DFT results

A defect pair of Si on the Hf site and W on the Hf site in monoclinic hafnium(IV) oxide (net spin 1 μB at charge -1 and 2 μB at charge -2, in a metastable form at charge -2) was studied in HISS (remark: may be a broken-symmetry spin state; such barriers missed their lab check, and real ones can be far lower), where its classical thermal barrier for electron capture from the 1D configuration-coordinate model, starting charge state -1 equals 0.05 eV and its Marcus electron-capture barrier, q = -1 equals 0.05 eV.